Simulation summary

r2SCAN molecular dynamics predicts that one impact of a neutral 15 eV Ar atom on initially bare Cu(111), after adding 9.1 Cl per nm² (incident along the normal, on a line that passes 0.84 Å from Cl 1.6 Å above the top and 0.17 Å from Cu 0.4 Å below the top, slab at 0 K) (remark: not checked against measurements; one trajectory, not a mean) has an exit angle of the reflected Ar (from the normal) of 14 degrees and a scattering angle of the reflected Ar (from its incident direction) of 166 degrees.